When rubidium lanthanum tungstate (RbLaW$_2$O$_8$) (C2/m, no. 12) is calculated with r²SCAN, the root-mean-square displacement of Rb along one axis at 298 K is 0.113 Å, the root-mean-square displacement of La along one axis at 298 K is 0.078 Å, the root-mean-square displacement of W along one axis at 298 K is 0.070 Å and the root-mean-square displacement of O along one axis at 298 K is 0.096 Å.

When Cu$_2$O$_5$Y$_2$ (C2/m, no. 12) is calculated with r²SCAN, the root-mean-square displacement of Y along one axis at 298 K is 0.079 Å, the root-mean-square displacement of Cu along one axis at 298 K is 0.074 Å and the root-mean-square displacement of O along one axis at 298 K is 0.098 Å.

We ran r²SCAN on Ca2HoTaO6 (P21/c) and found that its root-mean-square displacement of Ca along one axis at 298 K is 0.088 Å, its root-mean-square displacement of Ho along one axis at 298 K is 0.064 Å, its root-mean-square displacement of Ta along one axis at 298 K is 0.056 Å and its root-mean-square displacement of O along one axis at 298 K is 0.087 Å.

When Ag$_3$LaSe$_3$ (R$\bar{3}$, no. 148) is calculated with r2SCAN+rVV10, the root-mean-square displacement of Ag along one axis at 298 K is 0.152 Å, the root-mean-square displacement of La along one axis at 298 K is 0.104 Å and the root-mean-square displacement of Se along one axis at 298 K is 0.115 Å.

When Na$_5$P$_3$Sn (P2$_1$/c, no. 14) is calculated with r²SCAN, the root-mean-square displacement of Na along one axis at 298 K is 0.156 Å, the root-mean-square displacement of Sn along one axis at 298 K is 0.100 Å and the root-mean-square displacement of P along one axis at 298 K is 0.114 Å.

We ran r2SCAN+rVV10 on Mn$_2$S$_6$V (C2/m, no. 12) and found that its root-mean-square displacement of Mn along one axis at 298 K is 0.087 Å, its root-mean-square displacement of V along one axis at 298 K is 0.117 Å and its root-mean-square displacement of S along one axis at 298 K is 0.092 Å.

When osmium(VI) fluoride (OsF$_6$) (Pnma, no. 62) is calculated with r2SCAN+rVV10, the root-mean-square displacement of Os along one axis at 298 K is 0.148 Å and the root-mean-square displacement of F along one axis at 298 K is 0.186 Å.

We ran r²SCAN on fcc calcium metal and found that its root-mean-square displacement of Ca along one axis at 298 K is 0.153 Å.

When FeGaNd$_3$S$_7$ (P6$_3$, no. 173) is calculated with r²SCAN, the root-mean-square displacement of Nd along one axis at 298 K is 0.095 Å, the root-mean-square displacement of Fe along one axis at 298 K is 0.110 Å, the root-mean-square displacement of Ga along one axis at 298 K is 0.092 Å and the root-mean-square displacement of S along one axis at 298 K is 0.095 Å.

When LiNbO3-type FeO$_3$Sc is calculated with r2SCAN+U, the root-mean-square displacement of Fe along one axis at 298 K is 0.065 Å, the root-mean-square displacement of Sc along one axis at 298 K is 0.065 Å and the root-mean-square displacement of O along one axis at 298 K is 0.072 Å.

We ran r²SCAN on GeN$_2$Sr (C2/c, no. 15) and found that its root-mean-square displacement of Sr along one axis at 298 K is 0.091 Å, its root-mean-square displacement of Ge along one axis at 298 K is 0.059 Å and its root-mean-square displacement of N along one axis at 298 K is 0.078 Å.

We ran r2SCAN+rVV10 on PrTeCl (P4/nmm) and found that its root-mean-square displacement of Pr along one axis at 298 K is 0.087 Å, its root-mean-square displacement of Te along one axis at 298 K is 0.090 Å and its root-mean-square displacement of Cl along one axis at 298 K is 0.096 Å.